Computed values

[r2SCAN] ordered Rb1.5K0.5O (space group P-4m2): cell length a = 4.716 Å, lattice parameter c = 6.669 Å, mass density = 3.666 g/cm³, mean nearest-neighbour (NN) spacing = 2.881 Å
[rVV10] LaHCl2 (space group P63/mmc): cell length a = 4.068 Å, lattice parameter c = 12.69 Å, mass density = 3.850 g/cm³, mean nearest-neighbour (NN) spacing = 2.652 Å
[r2SCAN] NaAg4Cl5 (space group I4/mmm): cell length a = 3.929 Å, lattice parameter c = 27.77 Å, mass density = 4.895 g/cm³, mean nearest-neighbour (NN) spacing = 2.769 Å
[r2SCAN] Sc2InS (space group R-3m): cell length a = 3.573 Å, lattice parameter c = 22.66 Å, mass density = 4.707 g/cm³, mean nearest-neighbour (NN) spacing = 2.679 Å